Calculated properties

* gallium nitride, nitrogen interstitial (N_{i}), charge 0, spin 1/2, about Cs symmetry, nucleus: N with 1 N at 1.34 Å and 2 Ga at 1.88 to 1.90 Å, part of the defect and with the most spin: HSE06 isotropic ¹⁴N hyperfine coupling a 26.2 MHz, axial ¹⁴N hyperfine coupling b (A∥ = a + 2b) 32.3 MHz, quadrupole coupling eQVzz/h of ¹⁴N -3.11 MHz, field-gradient asymmetry η 0.20, net spin on the atom (in its Voronoi cell) 0.623 electrons, net s spin on the atom (in its PAW sphere) 0.017 electrons
* copper [Fm-3m], substrate-free layer, 1.24 nm thick, parallel to the (111) plane, thickness: 6 atomic layers, top-side adsorbate: ordered N at 9 atoms/nm², temperature: 300 K, transport direction: [1-21]: r2SCAN (remark: not checked against measurements; the adsorbed layer is unstable against desorbing as molecules) ballistic conductance per width 13.9 G₀/nm, ballistic conductance per cross-sectional area 0.872 ×10¹⁵ S/m², ratio to the bulk's ballistic conductance per area 0.773, ratio to the bulk's conductivity (at the same constant relaxation time) 0.486, ratio to the clean film's ballistic conductance (along the same crystal direction) 0.773
* gas-phase electron-impact dissociative ionization e + InF2Cl → InFCl⁺ + F + 2e: B2GP-PLYP-D3(BJ)//ωB97X-D3(BJ) (remark: not checked against measurements) thermochemical threshold energy at 0 K 12.90 eV
* cubic boron arsenide [F-43m], chromium on the boron site (Cr_{B}), +1 charge state with 2 unpaired e⁻: r2SCAN displacement of Cr from the lattice site 0.00 Å
* α-cristobalite SiO2(101) with OSiMe3 and OH coverages of 2.4 and 2.4 nm⁻², N atom (in C2H6N; bonded to 2 C, and to Si of the surface) of reacted Sn(NMe2)4 (split into C4H12N2Sn (with no bond to the surface), C2H6N (on Si) and C3H9N (with CH3 from the slab, with no bond to the surface)), coverage = 0.61/nm2: r2SCAN+rVV10 (remark: one of several forms of this termination; other products may be lower) shortest bond length N-C 1.46 Å, longest bond length N-C 1.47 Å, bond length N-Si (to the surface) 1.73 Å, height above the adsorbate-free surface's top heavy atom -0.6 Å
* Mg at the Σ5 (210)[001] symmetric tilt grain boundary in fcc Rh, substituting for Rh 3.7 Å from the boundary plane, one solute atom per 0.81 nm²: r2SCAN (remark: this method missed its lab check) segregation energy from a substitutional site in bulk Rh (negative if bound) -0.07 eV
* slab model of the tetragonal Hf0.5Zr0.5O2 (100) surface (P42/nmc, free-standing, 8 cation layers), bare slab biaxially strained by +3%, Hf and Zr on alternating cation planes, indices based on a 3.6 × 3.6 × 5.2 Å unit cell: one-shot HSE06 on r2SCAN+rVV10 orbitals and geometries (remark: not checked against measurements) energy of the equally strained crystal that it was cut from relative to the bulk monoclinic (P21/c) phase without strain 157.7 meV per cation
* the 180° domain wall on (21-30) in wurtzite MgS, an IDB* with a kink every 2½ cells, whose step moves those kinks, at -3% biaxial strain across the polar axis: PBEsol (remark: not checked against measurements) wall energy 117.6 mJ/m², barrier for the whole wall to move one step 88.5 mJ/m², change in polarization across the wall 122.0 μC/cm²